Calculated properties

When a Zn atom (bonded to 4 O at 1.92 to 1.97 Å) in amorphous oxide of In and Zn in the atomic ratio 1:2 (pristine structure from quench run 5) is calculated with r2SCAN (remark: such values missed their lab check; a learned potential made the glass), the quadrupole coupling C_Q of ⁶⁷Zn is -13.6 MHz and the field-gradient asymmetry η is 0.82.

When the reaction MoI4* → MoI3* + I* on Si-terminated tetragonal MoSi2(112) precovered with 8.1 Cl per nm² (1.24 nm² cell) is calculated with harmonic transition-state theory on rev-vdW-DF2 (remark: this method missed its lab check on clean surfaces' barriers; the surface itself rearranges; it may split as it lands; the layer has a lower arrangement that the search missed; the layer rearranges into a higher form than its reference, and a lower one may exist; may include a further rebuilding of the surface; no saddle, and the path may rise further; may be too fast, as any rise to the separated fragments isn't counted), the log10 of the forward rate constant in s⁻¹ (200 °C) is -7.8, the log10 of the forward rate constant in s⁻¹ (300 °C) is -4.4 and the log10 of the forward rate constant in s⁻¹ (400 °C) is -2.0.

We ran HSE06 on r2SCAN geometries on an In atom (bonded to 6 O; 3.97 Å from the defect) at an O vacancy (charge 0; the missing O was bonded to 1 In and 2 Ga; nearest metals In at 1.7 Å, Ga at 1.8 Å, Ga at 2.6 Å, Ga at 3.1 Å and In at 3.8 Å) in amorphous InGaZnO_x (In/Ga/Zn molar ratio 3/2/1) (remark: such values missed their lab check, which had only other elements; a learned potential made the glass) and found that its quadrupole coupling C_Q of ¹¹⁵In is -137 MHz.

When an O atom (bonded to 3 In; 3.72 Å from the defect) at an O vacancy with one H 3.4 Å away (charge -1; as H on metal; the missing O was bonded to 2 In, 1 Ga and 1 Zn; the metals nearest to the vacant site are In at 1.9 Å, In at 1.9 Å, In at 2.5 Å, Zn at 2.5 Å and Ga at 3.3 Å) in amorphous InGaZnO_x (In/Ga/Zn molar ratio 3/1/1) is calculated with LAK on r2SCAN geometries (remark: such values missed their lab check; a learned potential made the glass; metals trap two of the electrons, and in HSE06 such forms are almost never as stable as charge +1), the quadrupole coupling C_Q of ¹⁷O is 4.60 MHz.

When an O vacancy near the interface of HfO2 on GaN(0001) (3.9 Å into the amorphous HfO2 from interface 2, the N face, (000-1), of GaN against HfO2, at a site bonded to 4 Hf) is calculated with r2SCAN (remark: one site in one model; a metastable level in HSE06; the same calculation in HSE06 missed its lab check), the transition level above valence band of GaN (+1/0) is 2.16 eV.

When AlSb (F-43m) at a substitutional C doping level of 5.4×10²⁰ cm⁻³ (Sb-site dopant fraction x = 3.12%) (periodic dopant array, charge state q = 0, cell fixed to the undoped r2SCAN+rVV10 lattice, no SOC) is calculated with LAK on r2SCAN geometries (remark: the same calculation in HSE06 missed its lab check), the optical effective mass (undoped host with as many holes in rigid bands) is 0.421 m_e and the unscreened plasma energy (undoped host with as many holes in rigid bands) is 1.32 eV.

When an H atom (neighbours Zn at 1.56 Å (which has 3 O), Zn at 1.65 Å (3 O); nearest O at 2.25 and 2.71 Å) at an O vacancy holding one H (charge -1; as H on metal; the missing O was bonded to 2 In and 1 Zn; nearest metals In at 1.8 Å, In at 1.9 Å, Zn at 2.2 Å, Ga at 3.3 Å and Zn at 3.5 Å) in a-InGaZnO4 cooled at a rate of 3 × 10¹² K/s is calculated with r2SCAN (remark: such values missed their lab check, which had only other elements; a learned potential made the glass; it may ionize in a larger cell; metals trap two of the electrons, and in HSE06 such forms are almost never as stable as charge +1), the quadrupole coupling C_Q of ²H is 0.071 MHz and the field-gradient asymmetry η is 0.62.

We ran r2SCAN ΔSCF on r2SCAN+rVV10 geometries on a surface Ni atom (bonded to 4 Si, and to I and Hf of the adsorbate; 0.3 Å above the adsorbate-free surface's top heavy atom) beside intact adsorbed HfI4 on clean (010)-oriented NiSi surface (Pnma convention, b shorter than a and c) (coverage = 0.89/nm2) (remark: its lab check passed, but had no case like this; the thin slab distorts; the surface is metastable, as it has a lower form; partly dissociated, with a bond stretched by over 18%; its calibration, in a metal, may not carry over; at best metastable, as a reacted form is lower) and found that its core-level Ni 2p3/2 binding energy (from the Fermi level, calibrated to one measured line) is 853.10 eV.